amorphous InGaZnO4 of low density (5.53 g/cm³), O atom (bonded to 2 In and 2 Zn at 1.99 to 2.16 Å), defect-free, quenched sample 4
functional: LAK on r2SCAN geometries
remark: such values missed their lab check; a learned potential made the glass
C_Q(¹⁷O): -1.71 MHz

pristine p(2×2)-reconstructed Si(100) with buckled dimers, F atom (bonded to C; one of 6 alike) of intact adsorbed hexafluoroacetylacetone (enol), coverage 0.85 per nm²
functional: r2SCAN on r2SCAN+rVV10 geometries
atoms-in-molecules (AIM) charge on F in the ground state: -0.67 e
atoms-in-molecules (AIM) charge on F with the core vacancy present and its charge counted: 0.07 e
core-hole-induced increase in the adsorbate's Bader electron count (overestimates CT): 0.15
peak-to-peak variation of the initial-state fluorine 1s shift among like atoms: 0.38 eV

bare Mo(110) surface, surface Mo atom (bonded to 10 Mo, and to Cl of the adsorbate; 0.1 Å above the adsorbate-free surface's top heavy atom; one of 4 alike) beside intact adsorbed TaCl5, coverage 0.89 per nm²
functional: RPBE ΔSCF on r2SCAN+rVV10 geometries
remark: its lab check passed, but had no case like this; at best metastable, as a reacted form is lower
Mo 3d5/2 binding energy (referenced to the Fermi level, calibrated to one measured line): 227.73 eV
ΔBE(Mo 3d5/2) vs. the substrate peak: -0.16 eV

Ir in Fm-3m, (111) intrinsic stacking fault, under 3% tensile strain along the plane's normal, counting the work against that constant stress
functional: DFT-r2SCAN
remark: rough
expansion normal to the fault plane: 0.03 Å

an isolated pair of neutral Al and P atoms, lowest electronic state found, relative to the separate atoms
functional: scalar-relativistic MP2
remark: not checked against measurements
potential energy of interaction with the atoms 0.9 Å apart: 75.55 eV
potential energy of interaction with the atoms 1 Å apart: 51.23 eV
potential energy of interaction with the atoms 1.1 Å apart: 35.19 eV
potential energy of interaction with the atoms 1.2 Å apart: 23.92 eV
potential energy of interaction with the atoms 1.3 Å apart: 15.70 eV
potential energy of interaction with the atoms 1.4 Å apart: 9.686 eV

bare Cu(111), reaction benzotriazole → C6H4N3* + H* (by N-H scission), 0.88 nm² cell
functional: optB88-vdW//r2SCAN+rVV10
remark: not checked against measurements
reaction energy before product desorption, relative to the separated reactants: -0.95 eV

rutile (TiO$_2$), point defect Cu$_{\mathrm{Ti}}$
functional: DD-RSH-CAM
remark: a further charge may be stable; this method missed its lab check
highest stable charge state: 0.00 e
minimum stable charge state: -2 e

monoclinic HfO2 in P21/c, Al on Hf's site, net spin 1 μB at charge 0 and 0 μB at charge -1
functional: DFT-r2SCAN
remark: the same atoms are lower as another defect
mass-weighted atomic displacement between the relaxed 0 and -1 charge states: 2.46 amu^½ Å
ΔR$_{max}$ between charge states 0 and -1: 0.15 Å

fluorinated monoclinic ZrO2(-111), with 18.0 F per nm², reaction Zr* + 4 F* + CH4(g) → Zr vacancy + ZrF3(CH3)(g) + HF(g) at a top Zr atom (originally bonded to already come out onto the surface, 6.4 Å from its site, and has 6 F), in a rebuilt form of the surface, 1.33 nm² cell
functional: ωB97M-V//r2SCAN+rVV10
remark: r2SCAN+rVV10 missed its lab check on which materials etch; the surface has many rebuilt forms, and lower ones may exist; the surface is metastable, as it has a lower form
total reaction energy per atom removed: 4.86 eV

organosilicate glass (SiCOH) with CH2 as a quarter of its bridges (modelled as Si32C16O48H32), reaction Si-C + NH3 → Si-NH2 + H-C of one molecule with one Si-C bond, mean over 3 typical bonds
functional: rev-vdW-DF2 on r2SCAN+rVV10 geometries
remark: barely checked against measurements; the glass is a bond-switching model; probably about 0.2 eV too low, to judge by coupled cluster on molecules
transition state energy E$_{TS}$ (referenced to the free gas and pristine glass): 2.20 eV
transition-state energy above the molecule's lowest state beside the bond: 2.56 eV

Mn substituting for Si at the coincidence interface of C54 TiSi2(001) with Si-terminated 3C-SiC(111), substituting for Si 3.2 Å from the interface plane, one solute atom per 0.59 nm², matched at 3:7 surface cells, rotated by 10.7°, SiC strained by 1.6% and 1%, with a the shortest axis and c the longest
functional: DFT-r2SCAN
remark: not checked against measurements; an idealized interface, with no sites tried inside the SiC
ΔE$_{seg}$ from a substitutional site in bulk TiSi$_2$ (negative = attractive): -1.17 eV

a-SiO$_2$ with a surface OH coverage of 4.1 per nm², reaction O-H* + MoCl5 → O-MoCl4* + HCl at a full inhibitor layer of tris(dimethylamino)(methyl)silane (bound by SiMe(NMe2)3 + H* → SiC5H15N2* + C2H7N; 1.4 per nm²), less one molecule per cell,, 1.45 nm² cell, gas at 10 Pa
functional: transition-state theory on r2SCAN+rVV10
remark: not checked against measurements; one patch of a glass that a learned potential made; the slab has a lower form; with estimated vibrations
log10(net TOF / s⁻¹) at 250 °C, without competing reactions: 3.3
log10(net TOF / s⁻¹) at 400 °C, without competing reactions: 2.3
log10(net TOF / s⁻¹) at 550 °C, without competing reactions: 1.7

reaction NH* + O* → OH* + N* on N/Ti-terminated TiN(100)
functional: r2SCAN+rVV10//rev-vdW-DF2
remark: the same calculation in rev-vdW-DF2 missed its lab check
activation energy relative to the separately adsorbed reactants: 1.37 eV

gaseous SiH2Cl2, name: dichlorosilane (DCS)
functional: B2GP-PLYP-D3(BJ)//ωB97X-D3(BJ)
IE_v: 11.58 eV
first adiabatic ionization energy: 11.22 eV
electron affinity (adiabatic): 0.24 eV

aqueous reaction H2O + H12Si6 (SMILES [SiH2]1[SiH2][SiH2][SiH2][SiH2][SiH2]1) → SiH2(OH)(SiH2SiH2SiH2SiH2SiH3), undissociated molecules at 1 mol/L in pure water, no explicit solvent
functional: LC-ωPBE-D3(BJ)/SMD//B3LYP-D4
remark: checked against only a few measurements
ΔG of reaction (25 °C): -28.7 kJ mol⁻¹

supported Ir_2 cluster on bare TiC(100), lowest form found, unreacted with the surface
functional: r2SCAN+rVV10
remark: this method missed its lab check
island binding energy per atom with respect to well-separated adatoms (> 0 if bound): 0.53 eV
binding energy of one atom to the rest of the adsorbed cluster, relative to an isolated adatom (positive if bound): 1.07 eV
E$_f$/atom, referenced to the bulk metal: 1.97 eV
cohesive energy per atom of the adsorbed cluster, including its bonding to the surface, vs. free atoms (positive = bound): 5.61 eV